Simulation summary

According to DFT-PBEsol, the (10-11) Ru3ThSi2 surface [P6/mmm] has a work function of 4.46 eV.
At the DFT-r2SCAN level, the (010) MoTi2C2 surface [C2/m] shows a work function of 3.94 eV.
At the DFT-r2SCAN level, the (010) surface of CaIrIn2 [Cmcm] shows a work function of 2.77 eV.
According to DFT-r2SCAN, the (110) surface of YMnAl [Imma] has a work function of 3.52 eV.
At the DFT-r2SCAN level, the (010) surface of Mn2Ir [Cmcm] shows a work function of 4.42 eV.
According to r²SCAN+rVV10, the (110) Tc2HfSb surface [Fm-3m] has a work function of 4.22 eV.
At the DFT-r2SCAN level, the (112) AlZn2Sr2 surface [Immm] shows a work function of 2.87 eV.
According to DFT-r2SCAN, the (110) Hg3Hf5 surface [I4/mcm] has a work function of 4.09 eV.
According to r²SCAN+rVV10, the (131) surface of Sc3GeSe2 [C2/m] has a work function of 3.48 eV.
According to r²SCAN+rVV10, the (2-1-11) Ag2Pd7 surface [P-31m] has a work function of 5.14 eV.
According to DFT-r2SCAN, the (10-12) VTi4Si3 surface [P-31m] has a work function of 4.20 eV.
At the DFT-r2SCAN level, the (011) Ir2Ni3 surface [C2/m] shows a work function of 4.87 eV.
According to DFT-r2SCAN, the (0001) rhombohedral bismuth surface [R-3m] has a work function of 4.04 eV. Measurements on Bi (A7, R-3m) find a work function of 4.28 eV (thermionic).
According to DFT-r2SCAN, the (102) NiSi3P4 surface [I-42m] (ISPIN = 1) has a work function of 4.83 eV.
At the DFT-r2SCAN level, the (001) surface of ThSi [Pnma] shows a work function of 3.11 eV.
At the DFT-r2SCAN level, the (001) surface of Mn2Pd3Sn [C2/m] shows a work function of 3.90 eV.